Simulation summary

low-density non-crystalline InGaZnO₄ (mass density 5.24 g/cm³), Ga atom (bonded to 4 O; 3.85 Å from the defect) at an O vacancy holding two H (charge +2; as one H on metal and a hydroxyl; the missing O was bonded to 2 Ga and 1 Zn; nearest metals Ga at 1.7 Å, Ga at 1.9 Å, In at 4.0 Å, Ga at 4.0 Å and Zn at 4.2 Å) | DFT-r2SCAN (remark: such values missed their lab check; a learned potential made the glass) | ⁷¹Ga quadrupolar coupling constant C_Q: -7.8 MHz | electric-field-gradient (EFG) asymmetry η: 0.33